DFT results

compound, symmetry, theory, atomic volume [A^3/atom]
ZnSiN2, R3m, PBE+D3(BJ), 11
BaGaBO3H2, P6_3/m, PBEsol, 12